Simulation summary

Formula & System & Functional & Remark & Result \\
\hline
amorphous InGaZnO4 with 6.9 OH per nm² & reaction O-H* + O-GaMe2* → (O)2GaMe* + CH4 (later ligand exchange; following O-H* + GaMe3 → O-GaMe2* + CH4; the grafted Ga is bonded to two O of the surface), 1.16 nm² cell & HSE06-D3(BJ)//r2SCAN+rVV10 & not checked against measurements; one patch of a glass that a learned potential made & ΔE_rxn (separated products, best site found) 0.37 eV \\
the reaction AlHF* → AlH* + F* on Al/Ir-terminated IrAl(110) & - & rev-vdW-DF2 & this method puts whole depositions too far uphill; a bond is so stretched that an adsorbate may be little more than its pieces & ΔE_rxn (species adsorbed separately) 1.57 eV \\
the reaction COH* → OH* + C* on Ru(0001) & - & optB88-vdW//rev-vdW-DF2 & not checked against measurements & ΔE_rxn (species adsorbed separately) -0.27 eV \\
elementary step CH3CHCH* + * → CH3CCH* + H* on Ir(111) & - & optB88-vdW//rev-vdW-DF2 & not checked against measurements & ΔE_rxn (species adsorbed separately) -0.39 eV \\
α-cristobalite SiO2(101) surface with 4.9 single silanols/nm² & etch step (*O)3TiF + HF(g) + H2O(g) → (*O)2TiF2···*OH + H2O(g) (HF adding across the Ti-O back bond, with H2O as the proton's relay; Ti in place of the reacting Si atom), 1.63 nm² supercell & r2SCAN+rVV10 & not checked against measurements & ΔE (separated reactants → separated products) -0.73 eV; energy of reaction for the most favourable site examined, with reactants and products at infinite separation -1.00 eV; reaction energy before product desorption (relative to isolated reactants) -1.58 eV \\
the reaction CH3C(CH)CH2* → CH3C(CH)CH* + H* on Al/Rh-terminated RhAl(110) & - & RPBE//rev-vdW-DF2 & not checked against measurements & ΔE_rxn (species adsorbed separately) 0.16 eV \\
the reaction CH3C(O)CHCCH2* → CH3CO* + CH2CCH* on Si-terminated IrSi(011) (axes b < a < c) & - & r2SCAN+rVV10//rev-vdW-DF2 & not checked against measurements & ΔE_rxn (species adsorbed separately) -0.10 eV \\
amorphous RuO2 film on Ru(0001) bearing 3.8 OH/nm² (model of the native oxide on Ru) & reaction Ru(tmm)(CO)3 → Ru(CO)3* + tmm* (Ru(tmm)(CO)3 = tricarbonyl(trimethylenemethane)ruthenium), 1.57 nm² surface unit cell & RPBE//r2SCAN+rVV10 & not checked against measurements; its electronic state is in doubt; one patch of a glass that a learned potential made & energy change of reaction from isolated reactants to adsorbed products 1.63 eV \\